First-principles data

C22H10Cl4N2 (space group P-1), at 4 GPa; SOGGA; CBM effective mass: 1.18 m_e
Y₅HfN₆ (space group #12); optB86b-vdW; density of states N(E) averaged over approximately E_F ± 0.4 eV: 0.125 states/eV per atom
Zn₄SSe₃ (space group #38); PBEsol; harmonic mean of the directional hole effective masses: 0.284 m_e
W₃SnSe₈ (space group #187); r2SCAN-L; density of states N(E) averaged over approximately E_F ± 0.4 eV: 0.183 states/eV per atom
Ti3Mo5 (space group P4/mmm); r2SCAN; crystallographic density D_x: 8.248 g/cc; average nearest-neighbor distance: 2.693 Å; a-axis lattice constant: 3.142 Å; c: 12.71 Å; Mo-site bond length averaged over the 14 nearest neighbours: 2.909 Å
CuInSn (space group F-43m); PET-MAD-S 1.6 (machine-learned potential); formation energy from the elements: -0.02 eV atom⁻¹
Tl₄Ga₄Se₇Te (space group #156); r2SCAN+D3(BJ) (remark: doubtful); c: 33.05 Å
InMgTiCl6 (space group P312), on the lattice of InCdTiCl6; SevenNet-l3i5 (machine-learned potential); isotropic shear modulus μ (Hill approximation): 6.42 GPa; Hill Young's modulus E_H: 16.49 GPa; elastic stiffness coefficient c11: 30.99 GPa; elastic stiffness coefficient c12: 12.80 GPa; elastic stiffness coefficient c13: 6.25 GPa; elastic stiffness coefficient c33: 13.90 GPa